We ran PET-OMAD-S (machine-learned potential) on GaAl2Sb3 [I-4m2, no. 119] and found that its elastic constant C44 is 36.85 GPa.